Simulation summary

LDA run on LiBa2LaTi4O12 in I4/mmm finished: ΔHf = -3.5 eV per atom